First-principles data

orthorhombic (Pca2_1) Hf₀.₅Zr₀.₅O₂(001) ferroelectric capacitor with Mo(110) electrodes at zero bias, 8 cation layers thick, ordered cation sublattice, bcc Mo matched to the film's in-plane cell, single-domain model with abrupt interfaces, polarization taken relative to cubic fluorite, Al-substituted first electrode plane at the top interface, polarization pointing away from that interface by HSE06 band edges on the r²SCAN+rVV10 line-up (remark: this method missed its lab check; an electrode reconstructed) -> EC − EF at the interface that the polarisation points away from 1.71 eV, φBn at the interface where P points from the film into the electrode 1.89 eV, Schottky barrier for holes ΦBp (P away from the contact) 4.05 eV, p-type Schottky barrier with polarisation pointing towards the interface 3.87 eV
polar Pca2_1 Hf₀.₅Zr₀.₅O₂(001) slab between the Ti faces of two TiN(111) electrodes shorted together, 8 cation planes thick, ordered alloy, rock-salt TiN strained to fit the film, abrupt single-domain model, polarization counted from cubic fluorite, with Hf in place of all the outermost cations at its top interface, polarized away from the top interface by LDA on r²SCAN+rVV10 geometries (remark: the same calculation in HSE06 missed its lab check; the film became distorted at an interface) -> EC − EF at the interface that the polarisation points away from 0.67 eV, φBn at the interface where P points from the film into the electrode 0.31 eV, Schottky barrier for holes ΦBp (P away from the contact) 3.29 eV, p-type Schottky barrier with polarisation pointing towards the interface 3.65 eV
shorted capacitor of wurtzite Al0.67Sc0.33N (0001) on Mo(110) and under Ru(0001), 8 cation planes thick, ordered alloy with zigzag chains of the rarer cation, bcc Mo and hcp Ru strained to fit the film, abrupt single-domain model, polarized away from the top interface by HSE06 band edges on the r²SCAN+rVV10 line-up (remark: this method missed its lab check) -> EC − EF at the interface that the polarisation points away from 1.91 eV, φBn at the interface where P points from the film into the electrode 1.70 eV, Schottky barrier for holes ΦBp (P away from the contact) 2.26 eV, p-type Schottky barrier with polarisation pointing towards the interface 2.47 eV
orthorhombic (Pca2_1) ZrO₂(001) ferroelectric capacitor with Mo(110) electrodes at zero bias, 8 cation planes thick, bcc Mo strained to fit the film, abrupt single-domain model, polarization counted from cubic fluorite, with 1/2 O removed and 1/2 F added for each outermost cation at its top interface, polarized away from the top interface by r²SCAN+rVV10 (remark: the same calculation in HSE06 missed its lab check) -> EC − EF at the interface that the polarisation points away from 1.39 eV, φBn at the interface where P points from the film into the electrode 1.43 eV, Schottky barrier for holes ΦBp (P away from the contact) 3.02 eV, p-type Schottky barrier with polarisation pointing towards the interface 2.99 eV
orthorhombic (Pca2_1) ZrO₂(111) ferroelectric capacitor with Ru(0001) electrodes at zero bias, 6 cation planes thick, hcp Ru strained to fit the film, abrupt single-domain model, polarization counted from cubic fluorite, with 1/2 F added for each outermost cation at its top interface, polarized toward the top interface by RPBE on r²SCAN+rVV10 geometries (remark: the same calculation in HSE06 missed its lab check; rough, as the potential in the film isn't linear; the film became distorted at an interface) -> EC − EF at the interface that the polarisation points away from 1.54 eV, φBn at the interface where P points from the film into the electrode 1.72 eV, Schottky barrier for holes ΦBp (P away from the contact) 2.46 eV, p-type Schottky barrier with polarisation pointing towards the interface 2.28 eV
shorted PbTiO₃-based FeCAP (P4mm phase, (001) orientation) with Rh(001) electrodes, 16 cation planes, lower termination TiO₂, upper termination PbO, face-centered cubic Rh epitaxially strained to the film, no intermixing, single domain, P toward the lower interface by LDA on r²SCAN+rVV10 geometries (remark: the same calculation in HSE06 missed its lab check; carriers spilled into the film in r2SCAN+rVV10, so barriers and fields reflect a pinned band edge, not the interface) -> EC − EF at the interface that the polarisation points away from 0.72 eV, φBn at the interface where P points from the film into the electrode -0.39 eV, Schottky barrier for holes ΦBp (P away from the contact) 0.85 eV, p-type Schottky barrier with polarisation pointing towards the interface 1.96 eV
a shorted capacitor of wurtzite Al0.86B0.14N (0001) between N-ended TaN(111) electrodes, 8 cation planes thick, ordered alloy with zigzag chains of the rarer cation, rock-salt TaN strained to fit the film, single domain by RPBE on r²SCAN+rVV10 geometries (remark: the same calculation in HSE06 missed its lab check; an electrode reconstructed; an interface reacted) -> EC − EF at the interface that the polarisation points away from 2.89 eV, φBn at the interface where P points from the film into the electrode 3.50 eV, Schottky barrier for holes ΦBp (P away from the contact) 1.72 eV, p-type Schottky barrier with polarisation pointing towards the interface 1.11 eV
short-circuited Mo(110)/wurtzite Al₀.₆₇Sc₀.₃₃N(0001)/Mo(110) capacitor, 8 cation planes thick, ordered alloy with zigzag chains of the rarer cation, bcc Mo strained to fit the film, abrupt single-domain model, with 1/3 H added for each outermost cation at its top interface, polarized away from the top interface by LDA on r²SCAN+rVV10 geometries (remark: the same calculation in HSE06 missed its lab check) -> EC − EF at the interface that the polarisation points away from 0.82 eV, φBn at the interface where P points from the film into the electrode 1.10 eV, Schottky barrier for holes ΦBp (P away from the contact) 1.96 eV, p-type Schottky barrier with polarisation pointing towards the interface 1.68 eV
orthorhombic (Pca2_1) Hf₀.₅Zr₀.₅O₂(001) ferroelectric capacitor with W(110) electrodes at zero bias, 8 cation layers thick, ordered cation sublattice, bcc W matched to the film's in-plane cell, single-domain model with abrupt interfaces, polarization taken relative to cubic fluorite, Nb-substituted first electrode plane at the top interface, polarization pointing away from that interface by PBEsol on r²SCAN+rVV10 geometries (remark: the same calculation in HSE06 missed its lab check) -> EC − EF at the interface that the polarisation points away from 0.95 eV, φBn at the interface where P points from the film into the electrode 1.75 eV, Schottky barrier for holes ΦBp (P away from the contact) 3.11 eV, p-type Schottky barrier with polarisation pointing towards the interface 2.31 eV
zero-bias junction of w-Al₀.₆₇Sc₀.₃₃N(0001) with Ti-terminated TiN(111) on both sides, 8 cation planes thick, ordered alloy with zigzag chains of the rarer cation, rock-salt TiN strained to fit the film, single domain, with 1/3 F added for each outermost cation at its top interface, polarized toward the top interface by PBEsol on r²SCAN+rVV10 geometries (remark: the same calculation in HSE06 missed its lab check; the electrode is strained by up to 5.6%) -> EC − EF at the interface that the polarisation points away from 0.42 eV, φBn at the interface where P points from the film into the electrode 1.01 eV, Schottky barrier for holes ΦBp (P away from the contact) 2.40 eV, p-type Schottky barrier with polarisation pointing towards the interface 1.81 eV
polar Pca2_1 Hf₀.₅Zr₀.₅O₂(001) slab between the O faces of two IrO₂(100) electrodes shorted together, 8 cation planes thick, ordered alloy, rutile IrO2 strained to fit the film, abrupt single-domain model, polarization counted from cubic fluorite, with 1/2 N added for each outermost cation at its top interface, polarized away from the top interface by RPBE on r²SCAN+rVV10 geometries (remark: the same calculation in HSE06 missed its lab check; an electrode reconstructed) -> EC − EF at the interface that the polarisation points away from 2.62 eV, φBn at the interface where P points from the film into the electrode 1.35 eV, Schottky barrier for holes ΦBp (P away from the contact) 1.49 eV, p-type Schottky barrier with polarisation pointing towards the interface 2.77 eV
(100) slab of the tetragonal P42/nmc polymorph of HfO₂ between short-circuited Rh(110) capacitor plates, 8 cation planes thick, polar-phase lattice imposed, pseudocubic Miller indices, fourfold axis in the interface plane along the polar phase's long axis, fcc rhodium strained to the film, atomically sharp single-domain model by PBEsol on r²SCAN+rVV10 geometries (remark: the same calculation in HSE06 missed its lab check) -> electron barrier height averaged over both interfaces 1.94 eV, EF − E_VBM (mean of both interfaces) 2.64 eV